| crystal | symmetry | system | method | mean radial displacement of the defect's first coordination shell (positive outward) [Å] | largest displacement of a host atom [Å] |
|---|---|---|---|---|---|
| PdFe4Nb | F-43m, #216 | Fe_Pd^0 center, 24-site supercell | r²SCAN | -0.018 | 0.024 |